* Ag2HgSeCl2 (Cmc2_1): r2SCAN+rVV10 shifted to the HSE06 gap calculated absorption threshold measured from the band-gap energy 0.43 eV, threshold energy for direct absorption of 10 per micrometer 3.55 eV, direct-transition absorption coefficient α(589 nm) 0.00 per μm, photovoltaic efficiency limit of a 0.5 μm film from direct optical transitions 7.1 %
* Mo3SnN (Pm-3m): r2SCAN volume 14.4 A^3/atom
* HfTa5Ru6 (Cmmm): r2SCAN λ_dip (reflectance) 620 nm, reflectance at the dip minimum 49 %
* Sc4HfAg (P4/mmm): r2SCAN electric field gradient V_zz at Hf 7.13 ×10²¹ V/m², η of the EFG at Hf 0.00, modulus of the hafnium nuclear quadrupole coupling e²Qq/h 581 MHz, highest nuclear quadrupole resonance frequency of hafnium 124 MHz, electric field gradient V_zz at Ag -2.81 ×10²¹ V/m², η of the EFG at Ag 0.00
* YRhPt4 (Cmmm): r2SCAN C44 77.9 GPa, C55 72.4 GPa, C66 79.9 GPa
* SrGa2S4 (Cccm): r2SCAN shifted to the HSE06 gap long-wavelength refractive index 2.19, high-frequency dielectric constant 4.81, index of refraction n for 589 nm light 2.27, optical birefringence (λ → ∞) 0.145, birefringence Δn at 589 nm 0.162, V_d 22
* CoPt5P (P4/mmm): HSE06 calculated bandgap 0.00 eV
* PbZr(BO3)2 (R-3c): r2SCAN shifted to the HSE06 gap long-wavelength refractive index 1.94, high-frequency dielectric constant 3.76, index of refraction n for 589 nm light 1.98, optical birefringence (λ → ∞) 0.068, birefringence Δn at 589 nm 0.071, V_d 34